Computed values

compound	space group	functional	formation energy [eV/atom]
Al<sub>2</sub>Cu<sub>4</sub>Ce	I4/mmm	r2SCAN meta-GGA	-0.3
WTeSe	C2/m	r2SCAN+rVV10	-0.3